Calculations on a nitrogen–sulfur defect pair (Nᵢ–S_N) in gallium(III) nitride (charge 0, Cs symmetry, local vibrational mode: the 2nd highest of 4) with HSE06 at r²SCAN's lattice yield a harmonic wavenumber ν̃ of 823 cm^-1.
Calculations on the band of the C-H stretch of CH3 bonded to N (the highest in wavenumber of 3 such; one mode per cell) at the reacting site after the step Hf(NEtMe)4 → Hf(NEtMe)3* + NEtMe* on bare (0001)-oriented β-Si₃N₄ surface (simulation cell of 1.5 nm²) with r²SCAN+rVV10 (remark: such values missed their lab check in r2SCAN+rVV10; the product may have lower forms) yield a band position (harmonic approximation) of 3119 cm^-1, an anharmonic wavenumber ν̃_anh (Morse approximation) of 2988 cm^-1 and a harmonic vibrational frequency upon H-to-D isotopic substitution of 2299 cm^-1.
Calculations on a hydrogen–gallium defect pair (Hᵢ–Ga_Hf) in ordered Hf₀.₅Zr₀.₅O₂ (Pc, no. 7) (polar orthorhombic phase, Hf and Zr in alternate (001) planes, charge -2, C1 symmetry, local vibrational mode: the highest of 3) with RPBE at r²SCAN's lattice (remark: the structure may be metastable in r2SCAN) yield a harmonic wavenumber ν̃ of 1518 cm^-1.
With PBEsol, we obtain for the band of the bend of SiH bonded to three Si (10 modes per cell) at the reacting site before the step Si-H* + Hf(NEtMe)4 → Si-Hf(NEtMe)3* + HNEtMe on H-passivated Si(111) surface with one H bonded to each top-layer Si (simulation cell of 1.2 nm²) an intensity-weighted mean harmonic frequency of 591 cm^-1.